At the harmonic transition-state theory on optB88-vdW//rev-vdW-DF2 level, Al–acac bond scission in Al(acac)(CH₃)* yielding Al(CH₃)* + acac* on Rh(100) (acac: acetylacetonate) (remark: the same calculation in rev-vdW-DF2 missed its lab check on barriers) shows a log10 of the forward rate constant in s⁻¹ at 200 °C of 1.2, a log10 of the forward rate constant in s⁻¹ at 300 °C of 3.4, a log10 of the forward rate constant in s⁻¹ at 400 °C of 4.9 and a log10 of the site-normalized backward rate constant in s⁻¹ at unit coverages, 300 °C of 8.1. At the harmonic transition-state theory on optB88-vdW//rev-vdW-DF2 level, the dissociation of adsorbed CH₃OH to adsorbed CH₃ and OH on the Ir(211) surface with CH₂CHCH₂ preadsorbed at a coverage of 1.8 nm⁻² (supercell area of 1.09 nm²) (remark: the same calculation in rev-vdW-DF2 missed its lab check on clean surfaces' barriers) shows a log10 of the forward rate constant in s⁻¹ at 200 °C of -1.4, a log10 of the forward rate constant in s⁻¹ at 300 °C of 1.1, a log10 of the forward rate constant in s⁻¹ at 400 °C of 2.9, a log10 of the site-normalized backward rate constant in s⁻¹ at unit coverages, 300 °C of -8.5 and a log10(reaction probability per collision from the gas) at 300 °C, site blocking by the layer ignored of -8.8. At the harmonic transition-state theory on RPBE//rev-vdW-DF2 level, the reaction Ru(CH2CHCHCH2)(PhEt)* → Ru(PhEt)* + CH2CHCHCH2* on Ru(0001) precovered with 0.6 PhEt per nm² (1.59 nm² cell, PhEt: ethylbenzene) (remark: a bond is so stretched that an adsorbate may be little more than its pieces; the barrier may be far too high, as the path may not begin at the reactant's lowest pose; DFT didn't follow the whole path; may be too fast, as any rise to the separated fragments isn't counted) shows a log10 of the forward rate constant in s⁻¹ at 200 °C of 2.3, a log10 of the forward rate constant in s⁻¹ at 300 °C of 4.2 and a log10 of the forward rate constant in s⁻¹ at 400 °C of 5.5.